{"compound": "CdSnO2", "space_group": "P21/m, no. 11", "system": "at 8 gigapascals", "method": "r2SCAN meta-GGA", "volume [Å³ per atom]": 15.4}
{"compound": "SnSi4Ge5", "space_group": "I-4", "system": "+2% uniaxial strain along [100]", "method": "GLLB-SC", "calculated band gap [eV]": 0.79}